First-principles data

## (111)-oriented CoSi₂ with a bare surface ending in the atomic planes Si, Co, Si, surface Co atom (bonded to 7 Si, and to I of the adsorbate; 0.5 Å below the adsorbate-free surface's top heavy atom; one of 2 alike) beside intact adsorbed TiI4, coverage 0.91 per nm²
RPBE ΔSCF on r2SCAN+rVV10 geometries results
remark: its lab check passed, but had no case like this; partly dissociated, with a bond stretched by over 18%; at best metastable, as a reacted form is lower
binding energy offset of the cobalt 2p3/2 photoemission peak from the substrate's own peak: -0.22 eV